DFT results

With r2SCAN+rVV10, we obtain for a surface Ni atom (bonded to 9 Ni, and to C and Co of the adsorbate; 0.1 Å above the adsorbate-free surface's top heavy atom) beside the adsorbed product of the step CoCp(CO)2 → Co(C5H5)(CO)* + CO* on clean Ni(111) (areal coverage of 1.20 per square nanometer) (remark: the product may have lower forms) a lower end of the Ni–Ni bond-length range of 2.42 angstrom, a d_max(Ni–Ni) of 2.52 angstrom, a Ni–C bond length to the adsorbate of 2.00 angstrom and a Ni–Co bond length to the adsorbate of 2.46 angstrom.